* thermal ALD of Ir on Ir(100) from Ir(MeCp)(chd), then H2O, doses: 10 Pa for 2 s then 100 Pa for 10 s, with 5 s purges, chd: 1,3-cyclohexadiene: a mean-field microkinetic model on r²SCAN+rVV10//rev-vdW-DF2 (worse than guessing on published processes) (remark: this model missed its lab check; the precursor already loosens a ligand as it lands; the model has no sink for the precursor's carbon, so any that stays limits growth; self-limited growth) net Ir growth per cycle (300 °C) 2.8 atoms/nm², net Ir growth per cycle (400 °C) 2.8 atoms/nm²
* Ir(acac)3/SiH2I2 thermal ALD process for IrSi on Si-terminated IrSi(011) (b < a < c), doses: 10 Pa for 2 s then 100 Pa for 10 s, with 5 s purges, acac: acetylacetonate: a mean-field microkinetic model on RPBE//rev-vdW-DF2 (worse than guessing on published processes) (remark: this model missed its lab check; growth from the precursor alone may be false; the model has no sink for the precursor's carbon, so any that stays limits growth; some by-products' volatility is assumed; no growth of IrSi; that may be false, as this functional puts deposition too far uphill) net Ir growth per cycle (100 °C) 0.00 atoms/nm², net Si growth per cycle (100 °C) 0.012 atoms/nm²